Simulation summary

## MgZrCu4 (space group F-43m)
PET-OMat-S (machine-learned potential) results
ΔEf: -0.15 eV atom⁻¹

## BiSbNb2O8 (space group P-1)
N12 results
remark: doubtful: it includes the strain energy of another functional's geometry
ΔEf: -2.14 eV atom⁻¹

## ScGaAl2O6 (space group R3m)
r2SCAN meta-GGA results
ΔEf: -3.02 eV atom⁻¹

## Ga4Al3NAs6 (space group R3m)
r2SCAN meta-GGA results
ΔEf: -0.43 eV atom⁻¹

## TiIrAgCu (space group F-43m)
HSE06 hybrid DFT results
ΔEf: -0.18 eV atom⁻¹

## HfNbSi2CGe3 (space group Cm)
HSE06 hybrid DFT results
ΔEf: 0.12 eV atom⁻¹

## Na2CoO2 (space group R-3m)
DFT (PBEsol) results
ΔEf: -0.89 eV atom⁻¹

## Ca2AlSi3 (space group Imm2)
MS2 results
remark: doubtful: it includes the strain energy of another functional's geometry
ΔEf: -0.32 eV atom⁻¹

## TaAl (space group P2_1/m)
r2SCAN meta-GGA results
ΔEf: -0.27 eV atom⁻¹
measured: TaAl (phase not stated): formation enthalpy = -19.2 kcal/mol (298 K)

## AuAg2In (space group I-4m2)
RPA@r2SCAN results
ΔEf: -0.11 eV atom⁻¹

## chalcopyrite MgSiAs2
MS-B86bl results
ΔEf: -0.34 eV atom⁻¹

## Sc3HfSb2C2 (space group P3m1)
SevenNet-l3i5 (machine-learned potential) results
ΔEf: -0.79 eV atom⁻¹

## HfMo2CN2 (space group I4mm)
DFT (PBEsol) results
ΔEf: -0.70 eV atom⁻¹

## RbRhSe2 (space group R-3m)
r2SCAN meta-GGA results
ΔEf: -0.84 eV atom⁻¹

## ZrSn3Te5Se3 (space group P1)
OFR2 results
remark: doubtful: it includes the strain energy of another functional's geometry
ΔEf: -0.38 eV atom⁻¹

## CuZn2BS4 (space group I-4)
HSE06 hybrid DFT results
ΔEf: -0.69 eV atom⁻¹